DFT results

Task: estimate the HSE06 result for rhombohedral HfHgCl6 [R-3, #148].
Answer: computed smallest direct gap 3.373 eV